Simulation summary

Crystal, Symmetry, System, Method, Result
TaRu2Al, #123, "+1.5% uniaxial strain along [100], other dimensions held", GGA-PBE, mean distance to the nearest neighbour 2.686 Å; shortest distance from Ru to its first shell of neighbours 2.678 Å; longest distance from Ru to its first shell of neighbours 3.164 Å
CdAl2GeO6, #146, +1.5% shear strain between [1-100] and [11-20], GGA-PBE, mean distance to the nearest neighbour 1.918 Å; shortest distance from Ge to its first shell of neighbours 1.896 Å; longest distance from Ge to its first shell of neighbours 2.031 Å